Computed values

initially clean Ni(111) after adsorption of 19.2 H atoms per nm², 0.62 nm² supercell; r2SCAN+rVV10 (remark: from a provisional projection); mean ICOHP of the intact back bonds to Ni before the modification (surface Ni bonded to 3 H of the added atoms): -1.09 eV; mean ICOHP of the intact back bonds to Ni after the modification (surface Ni bonded to 3 H of the added atoms): -0.86 eV
initially bare NiAl(110), after adsorbing 1.1 H per nm², 0.92 nm² cell; r2SCAN+rVV10 (remark: from a provisional projection); mean ICOHP of the intact back bonds to Ni before the modification (surface Al bonded to 1 H of the added atoms): -1.42 eV; mean ICOHP of the intact back bonds to Ni after the modification (surface Al bonded to 1 H of the added atoms): -1.33 eV